{"formula": "MoGeSi(001) slab", "sg": "I4mm", "xc": "r2SCAN", "surface energy γ [J m⁻²]": 1.93}
{"formula": "CuCd2InS4 (copper cadmium indium sulfide)", "sg": "I-42m", "case": "(110) slab", "xc": "r2SCAN", "surface energy γ [J m⁻²]": 0.49}
{"formula": "Ti3InN", "sg": "Pm-3m", "case": "(111) surface", "xc": "r2SCAN", "surface energy γ [J m⁻²]": 1.87}
{"formula": "Sr-Zn-Bi compound SrZnBi2", "sg": "I4/mmm", "case": "(103) slab", "xc": "r2SCAN+rVV10", "surface energy γ [J m⁻²]": 0.59}